DFT-HSE06 predicts that neutral hafnium on the indium site in HfNbIn (space group I4mm, #107) (27-atom supercell, elemental reference states) (remark: doubtful: it includes the strain energy of another functional's geometry) has a formation energy of 0.05 eV.
HSEsol gives the (001) surface plane of MgAg8Sn2 (space group C2/m, #12) (12.7 Å slab) an E_vac − EF of 4.33 eV.
r2SCAN+SOC gives Rb4HfTe4 (space group I-42m, #121) a me* of 0.99 mₑ.
DFT-PBEsol predicts that Pt2Ni3CuAl6 (space group Amm2, #38) has a lattice parameter a of 2.957 Å, a lattice constant b of 5.941 Å and a c-axis length of 17.48 Å.